GLLB-SC predicts that PbGe$_{3}$Si$_{2}$N$_{8}$ (space group R-3m, no. 166) has an electron effective mass of 0.32 electron masses.
TM predicts that BaSn$_{2}$Te$_{3}$ (space group P-3m1, no. 164) has an electron effective mass of 0.19 electron masses.
LDA predicts that Sr5CaO6 (space group C2/m) (remark: doubtful) has an electron effective mass of 0.51 electron masses.
LDA predicts that Ga$_{5}$P$_{4}$Sb (space group I-4, no. 82) has an electron effective mass of 0.07 electron masses.
PBEsol gives RbTlS2 (space group P-6m2) an electron effective mass of 0.33 electron masses.
TM predicts that SrBaNI (space group P-3m1, no. 164) has an electron effective mass of 0.87 electron masses.
r²SCAN predicts that Zn2InNO2 (space group Cmc21) has an electron effective mass of 0.10 electron masses.
LDA predicts that Zn$_{2}$Sb$_{2}$O$_{7}$ (space group C2/c, no. 15) has an electron effective mass of 0.26 electron masses.
HSE12s gives In$_{3}$Ga$_{4}$P$_{4}$As$_{3}$ (space group R3m, no. 160) an electron effective mass of 0.08 electron masses.
rMS-RPBEl gives TaAsO$_{5}$ (space group P4/n, no. 85) an electron effective mass of 0.55 electron masses.
HSE06 predicts that Ga$_{4}$PAs$_{2}$Sb (space group Amm2, no. 38) has an electron effective mass of 0.07 electron masses.
LDA predicts that MgAl2SnO6 (space group R3) has an electron effective mass of 0.38 electron masses.